gaseous Ru(OMe)2⁻, quartet, anion of: dimethoxoruthenium by ωB97X-D3(BJ) -> zero-point vibrational energy (ZPVE) 2.191 eV
gaseous triethylphosphine (PEt3), C atom (bonded to 2 H, C and P; one of 3 alike), free molecule by r2SCAN ΔSCF on r2SCAN+rVV10 geometries -> C 1s BE (vs. E_vac, one-point calibration to experiment) 290.13 eV, C 1s CLS relative to C coordinated to 4 H in an isolated CH4 molecule -0.71 eV, C 1s CLS in the initial-state approximation, relative to C bonded to 4 H in an isolated CH4 molecule 0.55 eV, final-state relaxation contribution to the C 1s chemical shift from carbon bonded to 4 hydrogen atoms in the free CH4 molecule -1.26 eV
a 5-layer stack of WSe2 in AbA BcB CaC BcB AbA stacking, sites lettered from the bottom, anions in capitals by HSE06 on r2SCAN+rVV10 geometries (remark: not checked against measurements) -> vacuum-aligned CBM at fractional position 0.56 along Γ→K (top-side vacuum reference) -3.539 eV, CBM weight on layer 1 from the bottom 13 %, CBM weight on layer 2 from the bottom 25 %, CBM weight on layer 3 from the bottom 25 %, CBM weight on layer 4 from the bottom 25 %, CBM weight on layer 5 from the bottom 13 %
bare Mo(110) surface, ordered monolayer of the sulfonic acid C8H18O3S (R-SO3H → RSO3* + ½ H2, R = octyl), 4.77 × 10¹⁴ molecules/cm², 1 per cell by r2SCAN+rVV10 on rev-vdW-DF2 geometries (remark: not checked against measurements) -> reaction energy per molecule relative to the uncoated surface and gas-phase molecules (negative = favorable) -3.39 eV, bare-surface work function Φ_0 4.76 eV
amorphous TiO2, one H2 molecule, at one cell's lowest site, centred 2.33 Å from the nearest atom of the undisturbed glass, closest contact H to O 2.35 Å by r2SCAN+rVV10 (remark: not checked against measurements; a learned potential made the glass) -> incorporation energy relative to the isolated gas species (negative if bound) 0.18 eV, zero-point vibrational energy (ZPVE) correction to the solution energy 0.12 eV
the first transition state in the aqueous cleavage of the Si-H bond of SiH(GeH3)2-H (a cluster model of SiGe) by OH⁻, 3 further explicit waters, etchant at 1 mol/L, associative path; at this point: Si-O forms by B3LYP-D4/C-PCM -> distance between the central Si and the leaving H 1.528 angstrom, absolute value of the imaginary frequency 120 cm⁻¹, silicon–oxygen separation along the forming bond 2.342 angstrom, angle between the forming bond and the leaving-group bond 179 degrees
gas-phase dissociative ionization e⁻ + SeHEt → SeEt + H⁺ + 2 e⁻ by PBE0-D3(BJ)//ωB97X-D3(BJ) (remark: not checked against measurements) -> thermodynamic threshold energy at 0 K 16.76 eV
GeAsSe in Pnna, #52, P_i center by hybrid DFT (HSE06) (remark: a lower state may be missing; the guest may have taken a host atom's site; a charge may not be stable; this method missed its lab check) -> transition level ε(3+/2+) measured from the VBM 0.22 eV, transition level ε(3+/2+) measured down from the CBM 2.09 eV
amorphous InGaZnO4 (cooled at 270 K/ps), O atom (bonded to 3 In and 1 Ga; 2.75 Å from the defect) at an O vacancy (charge 0; the missing O was bonded to 2 In and 2 Zn; nearest metals Zn at 1.7 Å, In at 1.9 Å, In at 2.1 Å, Zn at 2.6 Å and Zn at 3.2 Å) by LAK on r2SCAN geometries (remark: such values missed their lab check; a learned potential made the glass) -> C_Q(¹⁷O) -2.85 MHz
rutile TiO2 with 1 Zn for Ti and 2 interstitial H in 8 formula units, lowest arrangement found, stress-free, space group Cm by r2SCAN+rVV10 (remark: not checked against measurements) -> ECN of Zn 5.9, max. Zn displacement from ideal site 0.02 angstrom, max. O displacement from ideal site 0.28 angstrom, avg. bond distance for H 0.980 angstrom, length of the shortest bond to any hydrogen atom 0.980 angstrom, ECN of H 1
Sb on W's site in free-standing monolayer 2H-WS2 by dielectric-dependent range-separated hybrid r2SCAN (remark: such values missed their lab check) -> transition level ε(1-/2-) measured from the VBM 3.02 eV, transition level ε(1-/2-) measured down from the CBM -0.09 eV, ε(-1/-2) vs. vacuum -3.42 eV
polar orthorhombic (Pca21) Hf0.5Zr0.5O2 with Y on 6.25% of the cation sites and compensating vacancies on 1.56% of the O sites, (111) film at 0% biaxial strain, one quasi-random Hf15Zr15Y2O63 cell, single domain, axis 1 the long one and 3 along the polarization as counted from fluorite by DFT-PBEsol (remark: not checked against measurements) -> piezoelectric constant e33 -1.25 C/m2, piezoelectric constant e31 -1.19 C/m2, piezoelectric constant e32 -1.44 C/m2, piezoelectric constant e15 -0.18 C/m2, piezoelectric constant e24 0.71 C/m2